First-principles data

Hf2BC (Cmcm, no. 63) was studied in r²SCAN, where its ρλ along the worst axis equals 24.8 ×10⁻¹⁶ Ω m².

Within r²SCAN, Al2In4Ca3 (C2/m, no. 12) is found to have a ρλ along the worst axis of 34.1 ×10⁻¹⁶ Ω m².

Within r²SCAN, SnGa3Rh2Ca2 (Cm, no. 8) is found to have a ρλ along the worst axis of 23.2 ×10⁻¹⁶ Ω m².

Within r²SCAN, GaTa3 (Cmcm, no. 63) is found to have a ρλ along the worst axis of 29.3 ×10⁻¹⁶ Ω m².